Ba7SrMn4O12 (Pm); r2SCAN+U; formation enthalpy: -2.58 eV atom⁻¹
Y2Fe3Co (R-3m); DFT-r2SCAN; formation enthalpy: -0.05 eV atom⁻¹
Ti2TaP6TeO24 (R3), start: r²SCAN; G₀W₀@r2SCAN; minimum direct gap from r²SCAN-based G₀W₀: 3.72 eV; difference between the direct and fundamental band gaps (G0W0 from r2SCAN): 0.07 eV
MgGa2SiAs4 (I-42m); r2SCAN+rVV10; total (electronic + ionic) dielectric constant ε0 for screening of a point charge: 12.3
Be2SiC2 (P-4m2); DFT-HSE06; calculated smallest direct gap: 1.79 eV
Ti2TcNi2Ga (P-3m1); DFT-r2SCAN; atomic volume: 13.3 Å³ per atom
Ca10Ti9H4O26 (Pm); r2SCANh; calculated smallest direct gap: 3.14 eV; theoretical density: 3.73 g/cm^3; energy relative to the most stable decomposition products: 39 meV/atom
CaNiSi2O6 clinopyroxene, (13-1)-oriented surface; r2SCAN+U; surface energy: 1.15 J/m2